When an O atom (bonded to 1 Ga and 2 Zn; 3.52 Å from the defect) at interstitial H (charge +1; as a hydroxyl; nearest metals Ga at 2.4 Å, Zn at 2.7 Å, Ga at 2.8 Å, Zn at 2.8 Å and Ga at 3.4 Å) in gallium zinc oxide (amorphous, 1 Ga per 1 Zn) is calculated with r2SCAN (remark: not checked against measurements; a learned potential made the glass; without the cell's charged background, about 0.2 eV higher per unit of positive charge; with the core hole its sign may differ), the initial-state oxygen 1s core-electron binding energy minus its mean value in the film without defects is -0.46 eV and the O 1s binding energy shift in the initial-state approximation, relative to the same atom without the defect is 0.07 eV.
We ran r2SCAN on an arsenic vacancy in zinc-blende AlAs in F-43m (net spin moment: 1 μB for charge +2, 0 μB for charge +1) (remark: one charge is never the lowest (negative U); such barriers missed their lab check, and real ones can be far lower) and found that its height of the crossing point above the initial-state minimum in the configuration coordinate diagram, hole capture at q = +1 is 0.16 eV.
We ran ωB97X-D3(BJ) on gaseous Sc(tBu)Cl2 (name: (tert-butyl)dichloroscandium) and found that its distance between the central Sc atom and a coordinating C atom is 2.108 Å, its distance between the central Sc atom and a coordinating Cl atom is 2.312 Å, its C–Sc–Cl valence angle is 115 ° and its Cl–Sc–Cl angle is 129 °.
When single-layer CuSbP2S6 with the CuInP2S6 structure (relaxed from a polar start, dipole up) is calculated with PBEsol (remark: not checked against measurements; another form is lower than the polar one), the valence band maximum with respect to the top-surface vacuum level is -5.598 eV and the E_CBM − E_vac (top side) is -3.881 eV.